Formula	Space group	Theory	Largest coupling of a longitudinal thickness vibration [%]	Largest longitudinal piezoelectric strain coefficient [pC/N]	Largest longitudinal piezoelectric stress coefficient [C/m²]	Largest transverse coefficient e31,f of a clamped film [C/m²]	Largest longitudinal piezoelectric voltage coefficient [mV m/N]	Largest harvesting figure e31,f²/ε [GPa]
BaZn3S4 (barium zinc sulfide)	I-42m	r2SCAN	1.0	6.3	0.32	0.33	57.1	0.9